First-principles data

## PdPbS4 (palladium lead sulfide) [No. 12]
r2SCAN+rVV10 results
formation energy per atom: -0.26 eV atom⁻¹

## ScPt2Ag [I4/mmm]
HSE06 hybrid DFT results
formation energy per atom: -0.92 eV atom⁻¹